First-principles data

Crystal	Space group	Method	Remark	Magnetic moment per atom [μB per atom]
AgPd2Ba	#166	r²SCAN	-	0.00
γ-Ge3N4	Fd-3m	r2SCAN+rVV10	-	0.00
Zr2Sr3O7	#139	r²SCAN	-	0.00
Ga2PtIrBa2	#11	r2SCAN+rVV10	-	0.00
Hf2N2Po	#15	r2SCAN+rVV10	-	0.00
Cu4Cs3Se4	#10	GGA-PBE	-	0.00
WO2I2	#139	vdW-DF-cx	-	0.00
Mg4PrLa	#129	r²SCAN	4f moments left out	0.00